At the SOGGA level, Sr2ScTaO6 [#123] (remark: doubtful) shows a harmonic mean of the directional hole effective masses of 0.756 m₀.
At the DFT-r2SCAN level, NaTaN2 [#166] (remark: doubtful) shows a harmonic mean of the directional hole effective masses of 0.361 m₀.
At the DFT-r2SCAN level, In2Ga2AlSb5 [I-4m2] shows a harmonic mean of the directional hole effective masses of 0.071 m₀.
According to PBEsol+D3(BJ), K2Ca2SbBi [#99] (remark: doubtful) has a harmonic mean of the directional hole effective masses of 2.524 m₀.
At the EV93 level, Sr2CdO3 [#139] (remark: doubtful) shows a harmonic mean of the directional hole effective masses of 1.331 m₀.
According to DFT (LDA), CsLiS [#194] (remark: doubtful) has a harmonic mean of the directional hole effective masses of 0.745 m₀.
According to DFT-r2SCAN, Zn3CdAl4As4O4 [#1] has a harmonic mean of the directional hole effective masses of 0.661 m₀, a maximum zone-centre vibrational frequency of the computational cell of 664.5 cm⁻¹ and a ΔE_mix vs. Pca21 ZnAlAsO and Pca21 CdAlAsO of -1.151 meV/atom.
According to DFT (LDA), Ba4AsTe2I [#139] has a harmonic mean of the directional hole effective masses of 0.451 m₀.
At the TASK level, Tl2HfBr2I4 [#12] shows a harmonic mean of the directional hole effective masses of 1.249 m₀.
According to r²SCAN+D3(BJ)-ATM, Cs4Au2PSb [Amm2] has a harmonic mean of the directional hole effective masses of 1.034 m₀.
At the DFT (LDA) level, ScGaAl2N4 [Pmm2] (remark: doubtful) shows a harmonic mean of the directional hole effective masses of 0.900 m₀.
At the r²SCAN+rVV10 level, Lu3AuO6 [P-1] (remark: doubtful) shows a harmonic mean of the directional hole effective masses of 1.608 m₀.
At the mBJ level, Ba2CaTe3 [#164] shows a harmonic mean of the directional hole effective masses of 0.510 m₀.
According to DFT-PBEsol, Li5AgSb2O8 [P-4] (remark: doubtful) has a harmonic mean of the directional hole effective masses of 5.039 m₀.
According to DFT-PBEsol, Cs2SrCaCl6 [#225] (remark: doubtful: two programs disagree under PBEsol) has a harmonic mean of the directional hole effective masses of 1.843 m₀.
At the rVV10 level, AlGeTe3 [P-31m] (remark: doubtful) shows a harmonic mean of the directional hole effective masses of 0.542 m₀.